Simulation summary

| formula | case | functional | remark | log10 of the ratio of the uptake rate on Si3N4 to that on SiO2 at 250 °C | log10 of the ratio of the uptake rate on Si3N4 to that on SiO2 at 400 °C | log10 of the ratio of the uptake rate on Si3N4 to that on SiO2 at 550 °C |
|---|---|---|---|---|---|---|
| amorphous Si3N4 with 4.3 NH2 and 4.3 NH per nm² versus amorphous SiO2 with 4.1 OH per nm² | initial uptake of MoOF4 with no inhibitor, precursor at 10 Pa | transition-state theory on optB88-vdW//r2SCAN+rVV10 (no better than guessing on published processes) | r2SCAN+rVV10 missed its lab check on sticking probabilities; first steps on ideal surfaces, not a film's selectivity; one patch of a glass that a learned potential made; the slab has a lower form; this approach missed its lab check on selectivity | 0.1 | 0.8 | 1.4 |